First-principles data

Formula & Space group & System & Method & Remark & Result \\
\hline
cubic BN & F$\bar{4}$3m & Ni$_\text{B}$ center, charge 0, spin 3/2, about Td symmetry, nucleus: N with 4 B at 1.55 to 1.57 Å, 3.97 Å from the atom with the most spin, mean of 12 alike & PBEsol on HSE06 geometries & - & isotropic ¹⁴N hyperfine coupling a 1.51 MHz; axial ¹⁴N hyperfine coupling b (A∥ = a + 2b) 0.45 MHz; quadrupole coupling eQVzz/h of ¹⁴N -0.22 MHz; net spin on the atom (in its Voronoi cell) 0.019 electrons \\
CF$_3$C(O)$_2$CC(CF$_3$)O* → CC(CF$_3$)O* + CF$_3$C(O)O* on Rh(100) & - & - & harmonic transition-state theory on optB88-vdW//rev-vdW-DF2 & the same calculation in rev-vdW-DF2 missed its lab check on barriers & log10 of the forward rate constant in s⁻¹ (200 °C) 6.9; log10 of the forward rate constant in s⁻¹ (300 °C) 8.1; log10 of the forward rate constant in s⁻¹ (400 °C) 8.9; log10 of the backward rate constant in s⁻¹ (300 °C, per site at unit coverages) 0.2 \\